Crystal & Space group & System & Functional & Remark & Formation energy [eV] \\
\hline
TiCrIr6 & P-6m2, No. 187 & neutral antisite chromium on the iridium sublattice (site 1 of 2), pure-element reservoirs, 24-atom supercell & PET-OMat-S (machine-learned potential) & - & 0.55 \\
Ga3Al5P5As3 & Cm, No. 8 & neutral phosphorus vacancy (site 4 of 5), pure-element reservoirs, 32-atom supercell & HSE06 hybrid DFT & doubtful: it includes the strain energy of another functional's geometry & 4.42 \\
Hf3Ta2S3Se7 & P3m1 & neutral Se vacancy (site 7 of 7), 45-atom cell, from the pure elements & rVV10 & - & 3.36 \\
MgHgSeTe & Pmm2, No. 25 & neutral antisite tellurium on the selenium sublattice, pure-element reservoirs, 32-atom supercell & PET-MAD-S 1.6 (machine-learned potential) & - & 0.40 \\
YRhGe & Pnma, No. 62 & neutral germanium vacancy, pure-element reservoirs, 24-atom supercell & r2SCAN meta-GGA & - & 2.85 \\
K2HN3C3O3 & Cmcm, No. 63 & neutral interstitial hydrogen, pure-element reservoirs, 24-atom supercell & HSE06 hybrid DFT & - & 1.98 \\
NbPd5Zn & P4/mmm & neutral Pd vacancy (11-fold site), 28-atom cell, from the pure elements & GGA-PBEsol & - & 1.97 \\
Sn3Ge8Si & Pmm2, No. 25 & neutral tin vacancy (next to 4 Ge), pure-element reservoirs, 24-atom supercell & LAK & doubtful: it includes the strain energy of another functional's geometry & 2.40 \\
Y2Sc4AlN7 & R-3m, No. 166 & neutral antisite yttrium on the scandium sublattice (site 1 of 2), pure-element reservoirs, 42-atom supercell & r2SCAN+SOC & - & 0.88 \\
Ru3CoNi2Al6 & I4/mmm, No. 139 & neutral antisite cobalt on the ruthenium sublattice (site 2 of 2), pure-element reservoirs, 24-atom supercell & MACE-MPA-0 (machine-learned potential) & - & 0.31 \\
Mg9LaRh3 & P-1, No. 2 & neutral magnesium vacancy (next to 1 La, 6 Mg and 3 Rh), pure-element reservoirs, 26-atom supercell & rev-vdW-DF2 & doubtful: it includes the strain energy of another functional's geometry & 1.08 \\
WMo2VTe8 & P-6m2, No. 187 & neutral hydrogen interstitial, pure-element reservoirs, 36-atom supercell & r2SCAN+rVV10 & - & -0.10 \\